Computed values

At the r2SCAN+rVV10 on rescaled rev-vdW-DF2 geometries level, Zr in place of one Ru atom 0.7 Å below the Ru(10-10) surface (remark: the same calculation in rev-vdW-DF2 missed its lab check on pure metals) shows a substitution energy (Zr taken from solid Zr, Ru returned to solid Ru) of -1.49 eV and a segregation energy (from the like site 4.6 Å deep, negative if this site is favored) of -1.06 eV.

According to r2SCAN+rVV10 on rescaled rev-vdW-DF2 geometries, Mo in place of one Si atom 2.3 Å below the Mo/Si-terminated tetragonal MoSi2(110) surface (remark: the same calculation in rev-vdW-DF2 missed its lab check on pure metals) has a substitution energy (Mo taken from solid Mo, Si returned to solid Si) of 2.49 eV and a segregation energy (from the like site 4.5 Å deep, negative if this site is favored) of -0.82 eV.

At the BEEF-vdW on rescaled rev-vdW-DF2 geometries level, one sulfur atom incorporated substitutionally on the titanium sublattice 1.0 Å beneath the C49-TiSi2(021) surface terminated by silicon (axes a < c < b, S relaxes off the site) (remark: the same calculation in rev-vdW-DF2 missed its lab check on pure metals; the real surface would probably be partly covered by its own adatoms; metastable, as the impurity lies lower away from the site) shows a substitution energy (S taken from gaseous H2S minus H2, Ti returned to solid Ti) of 1.97 eV.

According to BEEF-vdW on rescaled rev-vdW-DF2 geometries, S in place of one N atom 2.4 Å below the N-terminated ε-TaN(10-11) surface (remark: the same calculation in rev-vdW-DF2 missed its lab check on pure metals) has a substitution energy (S taken from gaseous H2S minus H2, N returned to gaseous NH3 minus 3/2 H2) of 2.56 eV and a segregation energy (from the like site 4.8 Å deep, negative if this site is favored) of -0.15 eV.

According to r2SCAN+rVV10 on rescaled rev-vdW-DF2 geometries, In in place of one Al atom 2.1 Å below the Al/Ru-terminated RuAl(110) surface (remark: the same calculation in rev-vdW-DF2 missed its lab check on pure metals; the slab may have a lower magnetic state) has a substitution energy (In taken from gaseous InH3 minus 3/2 H2, Al returned to solid Al) of 0.02 eV and a segregation energy (from the like site 4.2 Å deep, negative if this site is favored) of -0.02 eV.